r²SCAN ΔSCF predicts that an O atom (neighbours In at 2.09 Å (which has 4 O), In at 2.16 Å (6 O), In at 2.17 Å (6 O), In at 2.39 Å (6 O)) in a-InGaZnO4 (cooling rate 3 K/ps) (defect-free, quenched sample 3) (remark: not checked against measurements; a learned potential made the glass) has a core-level O 1s binding-energy shift (relative to its element's mean in the defect-free film) of -0.43 eV.